1. reaction Rh(acac)(CO)2* + O* → Rh(CH3C(O)CHC(CH2)O)(CO)2* + OH* on Rh(211) precovered with 7.9 O per nm², 1.78 nm² cell, acac: acetylacetonate: RPBE//rev-vdW-DF2 (remark: the barrier may be too high, as the path starts above the reactants' lowest state; the layer rearranges into a higher form than its reference, and a lower one may exist; it binds differently on the clean surface; the clean surface's cell may differ in width) change in transition-state energy from the clean surface, with both energies relative to the gas 4.36 eV
2. substitutional Rh at a lattice site 2.3 Å below the stepped Ru(10-15) surface: rev-vdW-DF2 signed vertical distance of Rh above the clean slab's top atoms -2.32 Å, Rh displacement from the ideal lattice site 0.02 Å, shortest Rh–Ru distance 2.57 Å, Bader net atomic charge Q(Rh) -0.15 e, maximum atomic displacement d_max in the host 0.02 Å
3. reaction of the F⁻ anion with In(NH2)2(NH3)–NHIn(NH2)2(NH3) (model compound for InN) that cleaves the In–N linkage in water, 1 M etchant, 3 more waters treated explicitly, bond from the metal to the incoming group forms first: ωB97M-V/SMD//B3LYP-D4 (remark: this method missed its lab check; the metal has fewer neighbors than in many solids, so may react far more easily than its film; the metal may hold too few waters; ωB97M-V's barriers on metals are below measured ones; forms with a further bridge, which can be much lower, were left out) largest free energy barrier at 25 °C measured from the reactants or any preceding minimum 43.3 kJ/mol, log10 of the Eyring rate constant per bond (s⁻¹) at 25 °C and 1 M etchant 5.2
4. amorphous Ga-Zn-O with Ga:Zn = 5:1, O atom (bonded to 2 Ga; 3.97 Å from the defect) at an O vacancy (charge 0; the missing O was bonded to 3 Ga; nearest metals Ga at 1.5 Å, Ga at 1.6 Å, Ga at 2.8 Å, Ga at 3.1 Å and Ga at 3.7 Å): HSE06 on r2SCAN geometries (remark: such values missed their lab check; a learned potential made the glass) nuclear quadrupole coupling constant C_Q of ¹⁷O 5.77 MHz